{"compound": "Na6Si2O7 (sodium pyrosilicate)", "space_group": "P2/c, No. 13", "method": "r2SCAN", "average distance from the Na site to its first coordination shell [Å]": 2.284}